bare (111)-oriented iridium surface, surface Ir atom (bonded to 9 Ir, and to C of the adsorbate; 0.1 Å above the adsorbate-free surface's top heavy atom; one of 2 alike) beside intact adsorbed benzene, coverage 0.98 per nm² by r²SCAN ΔSCF on r²SCAN+rVV10 geometries (remark: its lab check passed, but had no case like this) => core-level Ir 4f7/2 binding energy (from the Fermi level, calibrated to one measured line) 60.41 eV, core-level Ir 4f7/2 binding-energy shift (relative to the substrate's own line) -0.40 eV, initial-state part of the Ir 4f7/2 shift (relative to the substrate's own line) -0.50 eV, final-state (screening) part of the Ir 4f7/2 shift (relative to the substrate's own line) 0.10 eV